Computed values

A defect pair of substitutional Y on the Hf site and substitutional Ti on the Hf site (Y_{Hf}–Ti_{Hf}) in monoclinic hafnium oxide (charge 0, spin 1/2, about C1 symmetry, nucleus: Ti with 6 O at 1.84 to 2.15 Å, part of the defect, 2.79 Å from the atom with the most spin) was studied in r²SCAN on HSE06 geometries (remark: transition-metal guests' couplings missed their lab check; a lower, rearranged state exists; in a test radical the isotropic part was over 25% off the all-electron value), where its ⁴⁷Ti isotropic hyperfine coupling constant equals 2.11 MHz and its dipolar hyperfine constant T for ⁴⁷Ti (A∥ = a_iso + 2T) equals 0.07 MHz.

Within r²SCAN on HSE06 geometries, a defect pair of a Mg-site vacancy and substitutional Ti on the Mg site (V_{Mg}–Ti_{Mg}) in rock salt magnesium oxide (charge -1, spin 1/2, about Cs symmetry, nucleus: Ti with 6 O at 1.95 to 2.17 Å, part of the defect and with the most spin) (remark: transition-metal guests' couplings missed their lab check; much of the isotropic part may be the PAW potential's error; the orbital term is left out, and may be large; in a test radical the isotropic part was over 25% off the all-electron value) is found to have a ⁴⁷Ti isotropic hyperfine coupling constant of 27.8 MHz.

Within HSE, substitutional Mo on the Ti site (Mo_{Ti}) in antiferrodistortive strontium titanate (charge 0, spin 1, about C4h symmetry, nucleus: Ti with 6 O at 1.93 to 2.00 Å, 3.93 Å from the atom with the most spin, mean of 4 alike) (remark: hardly checked against measurements for such a metal; much of the isotropic part may be the PAW potential's error; some of the distortion may be the host's own; the orbital term is left out, and may be large) is found to have a ⁴⁷Ti isotropic hyperfine coupling constant of 1.07 MHz.

Within PBEsol on HSE06 geometries, a defect pair of an interstitial O atom and substitutional Ti on the Si site (O_{i}–Ti_{Si}) in 4H-silicon carbide (4H polytype, charge +1, spin 1/2, on the quasi-cubic site of Si, about Cs symmetry, nucleus: Ti with 1 O at 1.93 Å and 5 C at 1.97 to 2.83 Å, part of the defect, 2.35 Å from the atom with the most spin) (remark: transition-metal guests' couplings missed their lab check; much of the isotropic part may be the PAW potential's error; the orbital term is left out, and may be large) is found to have a ⁴⁷Ti isotropic hyperfine coupling constant of 9.06 MHz.

Within HSE, substitutional Ti on the Al site (Ti_{Al}) in wurtzite aluminum nitride (charge 0, spin 1/2, about Cs symmetry, nucleus: Ti with 4 N at 1.96 to 2.06 Å, part of the defect and with the most spin) (remark: transition-metal guests' couplings missed their lab check; much of the isotropic part may be the PAW potential's error; the orbital term is left out, and may be large) is found to have a ⁴⁷Ti isotropic hyperfine coupling constant of 36.4 MHz.

Within PBEsol on HSE06 geometries, Pd on Ti's site in rutile TiO2 [P42/mnm] (charge +1, spin 1/2, about C1 symmetry, nucleus: Ti with 6 O at 1.82 to 2.19 Å, 2.19 Å from the atom with the most spin) (remark: hardly checked against measurements for such a metal; a lower, rearranged state exists) is found to have a ⁴⁷Ti isotropic hyperfine coupling constant of 1.27 MHz and a dipolar hyperfine constant T for ⁴⁷Ti (A∥ = a_iso + 2T) of -0.08 MHz.

A defect pair of substitutional Ti on the Hf site and substitutional La on the Zr site (Ti_{Hf}–La_{Zr}) in HfZrO4 (HZO) [Pc, #7] (polar orthorhombic phase, Hf and Zr in alternate (001) planes, charge 0, spin 1/2, about C1 symmetry, nucleus: Ti with 7 O at 1.82 to 2.59 Å, part of the defect, 2.59 Å from the atom with the most spin) was studied in r²SCAN on HSE06 geometries (remark: transition-metal guests' couplings missed their lab check; a lower, rearranged state exists; in a test radical the isotropic part was over 25% off the all-electron value), where its ⁴⁷Ti isotropic hyperfine coupling constant equals 2.75 MHz and its dipolar hyperfine constant T for ⁴⁷Ti (A∥ = a_iso + 2T) equals 0.21 MHz.

A substitutional Ti atom (Ti_{C}) in diamond (carbon) (charge +1, spin 1/2, about C1 symmetry, nucleus: Ti with 12 C at 1.81 to 2.61 Å, part of the defect and with the most spin) was studied in r²SCAN on HSE06 geometries (remark: transition-metal guests' couplings missed their lab check; much of the isotropic part may be the PAW potential's error; the orbital term is left out, and may be large; in a test radical the isotropic part was over 25% off the all-electron value), where its ⁴⁷Ti isotropic hyperfine coupling constant equals -2.63 MHz.

A defect pair of substitutional Zn on the Ga site and substitutional Ti on the Ga site (Zn_{Ga}–Ti_{Ga}) in β-gallium oxide (charge +1, spin 1/2, on the Ga site with 4 O at a mean 1.84 Å and the Ga site with 6 O at a mean 2.00 Å, about C1 symmetry, nucleus: Ti with 6 O at 1.81 to 2.14 Å, part of the defect, 4.65 Å from the atom with the most spin) was studied in PBEsol on HSE06 geometries (remark: transition-metal guests' couplings missed their lab check), where its ⁴⁷Ti isotropic hyperfine coupling constant equals 0.03 MHz and its dipolar hyperfine constant T for ⁴⁷Ti (A∥ = a_iso + 2T) equals -0.05 MHz.

Within r²SCAN on HSE06 geometries, a defect pair of substitutional Ti on the Si site and a Si-on-N antisite (Ti_{Si}–Si_{N}) in beta-silicon nitride (charge 0, spin 1/2, on the N site with 3 Si at a mean 1.73 Å, about Cs symmetry, nucleus: Ti with 4 N at 2.15 to 2.52 Å and 1 Si at 2.32 Å, part of the defect and with the most spin) (remark: transition-metal guests' couplings missed their lab check; much of the isotropic part may be the PAW potential's error; the orbital term is left out, and may be large; in a test radical the isotropic part was over 25% off the all-electron value) is found to have a ⁴⁷Ti isotropic hyperfine coupling constant of 24.4 MHz.

A defect pair of substitutional Ti on the In site and substitutional C on the O site (Ti_{In}–C_{O}) in bixbyite indium oxide [Ia-3, #206] (charge +2, spin 1/2, on the In site with 6 O at a mean 2.19 Å, about C1 symmetry, nucleus: Ti with 5 O at 1.97 to 2.07 Å and 1 C at 1.99 Å, part of the defect, 1.99 Å from the atom with the most spin) was studied in DD-PBE0 on HSE06 geometries (remark: transition-metal guests' couplings missed their lab check), where its ⁴⁷Ti isotropic hyperfine coupling constant equals 3.12 MHz and its dipolar hyperfine constant T for ⁴⁷Ti (A∥ = a_iso + 2T) equals 1.01 MHz.